Task: estimate the r2SCAN result for Li2ZrV2O5 (C2/c).
Answer: calculated Eg (direct) 1.25 eV

Q: What does HSE06 give for cubic K3BeF5 (Fm-3m)?
A: The calculated Eg (direct) is 7.69 eV.